[PBEsol on HSE06 geometries] wurtzite gallium nitride (P63mc, #186), manganese–sulfur defect pair (Mn_Ga–S_N), charge +1, spin 2, about Cs symmetry, nucleus: Mn with 3 N at 1.90 to 1.97 Å and 1 S at 2.34 Å, part of the defect and with the most spin (remark: not checked against measurements): CQ(⁵⁵Mn) = -36.4 MHz